Computed values

MS1 gives C$_{6}$H$_{2}$F$_{4}$O$_{2}$ (space group #14) (+3% biaxial strain in the (010) plane) (remark: doubtful) a directionally averaged hole effective mass (harmonic mean) of 8.258 m_0.

r2SCAN meta-GGA gives Cd$_{2}$Mg$_{2}$SSe$_{3}$ (space group #156) a directionally averaged hole effective mass (harmonic mean) of 0.470 m_0, a shear modulus (VRH average) of 16.58 GPa, a VRH Young's modulus of 45.05 GPa, an elastic tensor component C$_{11}$ of 76.66 GPa and an elastic tensor component C$_{12}$ of 44.66 GPa.

GGA-PBEsol gives PbSnLa$_{4}$O$_{10}$ (space group #10) (+1.5% uniaxial strain along [010]) a directionally averaged hole effective mass (harmonic mean) of 1.797 m_0, an energy relative to the unstrained structure of 2.081 meV/atom and an axial stress under uniaxial loading (tensile positive) of 3.251 GPa.

HSE06+D3 predicts that CO$_{2}$ (space group #136) (at 1.5 GPa) (remark: doubtful: two programs disagree under rVV10) has a directionally averaged hole effective mass (harmonic mean) of 2.655 m_0.

GGA-PBEsol gives Si$_{4}$SO$_{7}$ (space group #146) a directionally averaged hole effective mass (harmonic mean) of 1.321 m_0.

LAK predicts that ZnSnSSe (space group #156) has a directionally averaged hole effective mass (harmonic mean) of 0.449 m_0.

TASK predicts that SnCs$_{2}$Cl$_{2}$At$_{2}$ (space group #139) has a directionally averaged hole effective mass (harmonic mean) of 0.386 m_0.

mBEEF predicts that Al$_{2}$S$_{3}$ (space group #109) has a directionally averaged hole effective mass (harmonic mean) of 0.998 m_0.

r2SCAN meta-GGA predicts that BaPdSe2O6 (space group C2/c) has a directionally averaged hole effective mass (harmonic mean) of 1.926 m_0.

r²SCAN+D3(BJ) predicts that bromoform (CHBr$_{3}$) (space group #173) (remark: doubtful) has a directionally averaged hole effective mass (harmonic mean) of 4.313 m_0.

PBEsol+D3(BJ) gives Pb$_{2}$Mg$_{2}$SSe$_{3}$ (space group #156) a directionally averaged hole effective mass (harmonic mean) of 0.976 m_0.

AM05 gives In3Al2P3As2 (space group Cm) a directionally averaged hole effective mass (harmonic mean) of 0.193 m_0.

BLYP gives Mg2Zn3O5 (space group Imm2) (-3% biaxial strain in the (001) plane) (remark: doubtful) a directionally averaged hole effective mass (harmonic mean) of 0.879 m_0.

r2SCAN meta-GGA predicts that Li2C2N2TeSe (space group P3m1) has a directionally averaged hole effective mass (harmonic mean) of 1.089 m_0.

GGA-PBEsol gives HfPbSiO$_{5}$ (space group #15) (on the lattice of CaHfSiO5) a directionally averaged hole effective mass (harmonic mean) of 1.034 m_0.

SCAN predicts that Ti$_{2}$LaNaO$_{6}$ (space group #123) (on the lattice of NaLaSn2O6) (remark: doubtful) has a directionally averaged hole effective mass (harmonic mean) of 1.550 m_0.

mTASK predicts that Pb$_{2}$Te$_{3}$ (space group #15) has a directionally averaged hole effective mass (harmonic mean) of 0.201 m_0.

r2SCAN meta-GGA predicts that Rb2LaSbTe3S (space group Pm) (remark: doubtful) has a directionally averaged hole effective mass (harmonic mean) of 0.743 m_0.

GGA-PBEsol gives WS$_{3}$ (space group #14) a directionally averaged hole effective mass (harmonic mean) of 1.679 m_0.

r²SCAN+D3(BJ) gives C$_{3}$H$_{5}$N$_{9}$ (space group #2) (at 4.5 GPa) (remark: doubtful) a directionally averaged hole effective mass (harmonic mean) of 4.391 m_0.

r²SCAN+rVV10 gives C$_{6}$H$_{6}$BrN (space group #11) (at 1.5 GPa) (remark: doubtful) a directionally averaged hole effective mass (harmonic mean) of 3.658 m_0.

GGA-PBEsol predicts that Zn$_{3}$HgBe$_{3}$S$_{7}$ (space group #160) has a directionally averaged hole effective mass (harmonic mean) of 0.723 m_0.

r2SCAN meta-GGA predicts that AlGaP2Te4Se4 (space group P1) (+1% uniaxial strain along [100]) (remark: doubtful) has a directionally averaged hole effective mass (harmonic mean) of 0.568 m_0.

r²SCAN+D3(BJ) gives C$_{6}$N$_{6}$O$_{3}$ (space group #4) (at 2 GPa) (remark: doubtful) a directionally averaged hole effective mass (harmonic mean) of 3.598 m_0.